{"formula": "m-HfO2", "case": "aluminum substituting for hafnium neighboring nitrogen substituting for oxygen, charge +3, spin 1/2, on the O site with 3 Hf at a mean 2.08 Å, about C1 symmetry, nucleus: O with 1 N at 1.35 Å and 2 Hf at 2.16 to 2.29 Å, 1.35 Å from the atom with the most spin", "xc": "r2SCAN on HSE06 geometries", "remark": "in a test radical the isotropic part was over 25% off the all-electron value", "isotropic ¹⁷O HFCC [MHz]": -18.7, "anisotropic part b of the ¹⁷O hyperfine interaction (A∥ = a_iso + 2b) [MHz]": -21.0}
{"formula": "alpha-Al2O3", "case": "vacancy on the aluminum sublattice neighboring a hydrogen interstitial defect, charge -1, spin 1/2, about C1 symmetry, nucleus: O with 3 Al at 1.78 to 1.86 Å and 1 H at 2.04 Å, 3.14 Å from the atom with the most spin", "xc": "PBEsol on HSE06 geometries", "isotropic ¹⁷O HFCC [MHz]": -5.28, "anisotropic part b of the ¹⁷O hyperfine interaction (A∥ = a_iso + 2b) [MHz]": -8.20, "¹⁷O NQCC [MHz]": -1.31, "Voronoi spin population of the atom [electrons]": 0.053}
{"formula": "α-quartz SiO2", "sg": "P3221", "case": "Mg on Si's site next to a vacancy of O, charge -1, spin 1/2, about C1 symmetry, nucleus: O with 1 Si at 1.56 Å and 1 Mg at 1.85 Å, 3.99 Å from the atom with the most spin", "xc": "DD-PBE0 on HSE06 geometries", "isotropic ¹⁷O HFCC [MHz]": -6.87, "anisotropic part b of the ¹⁷O hyperfine interaction (A∥ = a_iso + 2b) [MHz]": -1.26, "¹⁷O NQCC [MHz]": -2.86, "Voronoi spin population of the atom [electrons]": 0.010}
{"formula": "InGaZnO4", "sg": "P2/m", "case": "Li on Zn's site next to Si on Ga's site, Ga and Zn ordered in rows, charge +1, spin 1/2, about C1 symmetry, nucleus: O with 1 Ga at 1.92 Å, 1 Li at 2.02 Å and 1 Zn at 2.03 Å, with the most spin", "xc": "DD-PBE0 on HSE06 geometries", "isotropic ¹⁷O HFCC [MHz]": -50.4, "anisotropic part b of the ¹⁷O hyperfine interaction (A∥ = a_iso + 2b) [MHz]": -128, "¹⁷O NQCC [MHz]": -13.9, "Voronoi spin population of the atom [electrons]": 0.851}
{"formula": "rutile TiO2", "sg": "P42/mnm", "case": "interstitial H next to interstitial H, charge +1, spin 1/2, about C1 symmetry, nucleus: O with 3 Ti at 1.89 to 2.04 Å, 2.04 Å from the atom with the most spin", "xc": "HSE06 hybrid DFT", "remark": "this charge is never the stable one", "isotropic ¹⁷O HFCC [MHz]": 5.59, "anisotropic part b of the ¹⁷O hyperfine interaction (A∥ = a_iso + 2b) [MHz]": -2.38, "¹⁷O NQCC [MHz]": 1.37, "η": 0.77, "Voronoi spin population of the atom [electrons]": 0.014, "integrated s spin density inside the atomic PAW sphere [electrons]": -0.001}